Task: estimate the r2SCAN+rVV10 result for GaSiTe (C2/m).
Answer: highest zone-centre vibration of the computed cell 463.8 cm⁻¹